crystal & system & functional & remark & result \\
\hline
AlMe3 adsorbed on α-quartz SiO2(0001) with 9.7 geminal silanols per nm² & not dissociated, surface concentration 0.70E14 cm-2 & r2SCAN+rVV10 & - & net QTAIM charge of the adsorbate 0.05 e; adsorption-induced vacuum level shift 0.32 eV \\
clean ruthenium (10-10) surface & reaction H2 → H* + H*, 10 Pa gas pressure, 0.92 nm² cell & transition-state theory on rev-vdW-DF2//r2SCAN+rVV10 & r2SCAN+rVV10 missed its lab check on barriers; assumes that the H is carried off; its electronic state is in doubt; no saddle was found; r2SCAN+rVV10's magnetism here may be an artefact; the adsorbed molecule has a nearly broken bond & common logarithm of the net per-site reaction rate in s⁻¹ at 150 °C, competition from other reactions ignored 5.3; common logarithm of the net per-site reaction rate in s⁻¹ at 250 °C, competition from other reactions ignored 5.2; common logarithm of the net per-site reaction rate in s⁻¹ at 350 °C, competition from other reactions ignored 5.2; common logarithm of the net per-site reaction rate in s⁻¹ at 450 °C, competition from other reactions ignored 5.1 \\